crystal; case; theory; remark; result
splitting of adsorbed H2 into 2 adsorbed hydrogen atoms on the molybdenum (110) surface carrying 2.3 C6H6 species per square nanometer; slab cell with a surface area of 1.75 nm²; rev-vdW-DF2; "this method missed its lab check on clean surfaces' barriers; the clean surface's cell may differ in width"; energy of the transition state less that on the clean surface, both relative to the gas -0.05 eV
Si(100)-(2×1), with one Br on each dimer atom; one impact of a neutral 5 eV H atom, incident along the normal, aimed at a point 0.1 Å from the highest Si atom, on a line that passes 0.77 Å from Br 2.1 Å above the top and 0.10 Å from Si at the top, slab at 0 K, depths below the host's highest atom, negative above it; r²SCAN molecular dynamics; "the total energy wasn't well conserved; one trajectory, not a mean"; "gain in potential energy (at 13.3 fs) 0.31 eV; gain in potential energy (at 15.5 fs) 2.15 eV; gain in potential energy (at 16.2 fs) 4.04 eV; gain in potential energy (at 41.7 fs) 0.29 eV; gain in potential energy (at 74.4 fs) 0.53 eV; gain in potential energy (at 108.9 fs) 1.60 eV"
hydroxylated monoclinic ZrO2(-111) facet bearing 4.5 bridging OH groups per square nanometer; full inhibitor layer of pyridine (bound by pyridine → pyridine*), 1.33 nm² periodic slab, molecular surface concentration 3.8 nm⁻²; r²SCAN+rVV10; this layer may not form; "diameter of the widest opening once the most weakly held molecule is removed 3.4 Å; fraction of the surface covered by the molecules' van der Waals spheres 0.78; diameter of the widest opening 2.4 Å; mean height of the molecules' top atoms above the surface 4.9 Å"
aqueous protolytic equilibrium [Fe(C3H4N2)(H2O)5]²⁺ ⇄ [Fe(C3H4N2)(OH)(H2O)4]⁺ + H⁺; ligand, in any protonation state: imidazole; r²SCAN-D4/SMD//B3LYP-D4 with no outer waters and a literature proton hydration energy; "the same calculation in ωB97M-V/SMD missed its lab check; the method's mean absolute error on like measurements is 4.0 log units"; pKa at 25 °C 8.6
H_i in a-In-Ga-Zn-O (In:Ga:Zn = 1:4:1); -; DD-PBE0; "a learned potential made the glass; not checked against measurements"; standard deviation over sites of the lowest single-hop barrier (charge +1, the proton moves to another O) 0.26 eV
a Si dangling bond (backed by two N and one O) near the interface of Si4O5N2 on Si(001); 1.9 Å into the amorphous Si4O5N2 from interface 1, total charge 0, reaction: Si• + HCl → Si-Cl + H; RPBE; "one path at one site in one model; an end point may not be fully relaxed; not checked against measurements"; "forward barrier 0.91 eV; reverse barrier 0.25 eV; reaction energy (final less initial state) 0.66 eV"
monoclinic hafnia; F–H defect pair (F_O–H_i), q = -2, 4-fold coordinated O site, host O–Hf bond lengths 2.14–2.25 Å; r2SCAN; -; "Bader charge of O (one atom 2.8 Å from the defect's centre, the lower in value of 2 sorts there) -1.35 e; Bader charge of O (one atom 2.8 Å from the defect's centre, the higher in value of 2 sorts there) -1.28 e; Bader charge of O (one atom 2.9 Å from the defect's centre) -1.30 e; Bader charge of O (one atom 3.2 Å from the defect's centre) -1.29 e; Bader charge of O (mean over 2 atoms 3.3 Å from the defect's centre, the lower in value of 2 sorts there) -1.36 e; Bader charge of O (one atom 3.3 Å from the defect's centre, the higher in value of 2 sorts there) -1.29 e"
amorphous oxide with a metal composition of In:Ga:Zn = 2:3:1; "Zn atom (bonded to 4 O; 3.82 Å from the defect) at an O vacancy (charge +2; the missing O was bonded to 1 In and 2 Ga; nearest metals Ga at 2.2 Å, In at 2.3 Å, Ga at 2.4 Å, Ga at 3.4 Å and Zn at 3.5 Å)"; HSE06 on r²SCAN geometries; "such values missed their lab check; a learned potential made the glass"; quadrupole coupling C_Q of ⁶⁷Zn 13.2 MHz